First-principles data

DFT-r2SCAN gives near-interfacial H_i defect in an a-Al2O3/a-SiO2 stack (distance to interface 2 = 3.5 Å, in a-SiO2, CN(O) = 1 at q = +1, CN(Al) = 2 at q = -1) (remark: one site in one model; not converged with the cell's size; its depth differs with its charge; the same calculation in HSE06 missed its lab check) an Et − Ev (+1/-1), a-Al2O3 of 2.81 eV.